brookite TiO2 with 1 Te for Ti in 16 formula units, stress-free, space group P1
functional: r2SCAN+rVV10
remark: not checked against measurements; the brookite cell's phonons weren't tested
smallest lattice constant: 5.189 Å
second-longest lattice constant: 5.457 Å
length of the longest cell axis: 9.225 Å
V_cell/Z: 32.65 Å^3
largest atomic shift from an ideal position: 0.43 Å

PbHfO3 (4H), stress-free, space group Cc
functional: r2SCAN+rVV10
remark: not checked against measurements; the 4H hexagonal cell's phonons weren't tested
smallest lattice constant: 5.871 Å
second-longest lattice constant: 6.063 Å
length of the longest cell axis: 10.101 Å
V_cell/Z: 78.65 Å^3
largest atomic shift from an ideal position: 1.24 Å

TiO2:Al,Ta (α-PbO2 type, 2 Al_Ti + 2 Ta_Ti per 8 f.u.), lowest arrangement found, stress-free, space group P-1
functional: r2SCAN+rVV10
remark: not checked against measurements; the α-PbO2-type cell's phonons weren't tested
smallest lattice constant: 4.531 Å
second-longest lattice constant: 4.878 Å
length of the longest cell axis: 5.467 Å
V_cell/Z: 30.21 Å^3
largest atomic shift from an ideal position: 0.13 Å

Mg-substituted anatase TiO2 with 2 Mg on the Ti sublattice and 2 vacancies on the O sublattice per 8 f.u., lowest arrangement found, stress-free, space group P21
functional: r2SCAN+rVV10
remark: not checked against measurements; the anatase cell is probably only metastable; the anatase cell is partly reconstructed
smallest lattice constant: 3.439 Å
second-longest lattice constant: 3.818 Å
length of the longest cell axis: 10.171 Å
V_cell/Z: 33.37 Å^3
largest atomic shift from an ideal position: 1.39 Å

wurtzite MgO with 12 Be for Mg in 16 formula units, lowest arrangement found, stress-free, space group Pmn21
functional: r2SCAN+rVV10
remark: not checked against measurements; the wurtzite cell's phonons weren't tested
smallest lattice constant: 2.843 Å
second-longest lattice constant: 2.855 Å
length of the longest cell axis: 4.502 Å
V_cell/Z: 15.80 Å^3
largest atomic shift from an ideal position: 0.25 Å

α-PbO2-like TiO2 with 2 Ti → Al and 1 O vacancy per 8-formula-unit cell, one quasi-random cell, stress-free, space group P1
functional: r2SCAN+rVV10
remark: not checked against measurements; the α-PbO2-type cell's phonons weren't tested
smallest lattice constant: 4.507 Å
second-longest lattice constant: 4.872 Å
length of the longest cell axis: 5.448 Å
V_cell/Z: 29.87 Å^3
largest atomic shift from an ideal position: 0.42 Å

TiO2 (anatase, 8 f.u.) with Ti partially replaced by 1 Mg and 2 Sb, lowest arrangement found, stress-free, space group P2
functional: r2SCAN+rVV10
remark: not checked against measurements
smallest lattice constant: 3.820 Å
second-longest lattice constant: 3.820 Å
length of the longest cell axis: 9.747 Å
V_cell/Z: 35.56 Å^3
largest atomic shift from an ideal position: 0.12 Å

anatase TiO2 with 1 Al for Ti and 1 F for O in 16 formula units, lowest arrangement found, stress-free, space group Pm
functional: r2SCAN+rVV10
remark: not checked against measurements
smallest lattice constant: 3.768 Å
second-longest lattice constant: 3.771 Å
length of the longest cell axis: 9.502 Å
V_cell/Z: 33.75 Å^3
largest atomic shift from an ideal position: 0.17 Å